Computed values

When orthorhombic Be2Mg2STe3 (Pmm2) is calculated with DFT-r2SCAN (remark: doubtful), the hole mass (harmonic mean over directions) is 0.444 m_e.
When trigonal Li2BaSrSb2 (P-3m1) (lattice fixed to that of Li2BaCaSb2) is calculated with DFT-HSE06, the calculated band gap is 0.81 eV.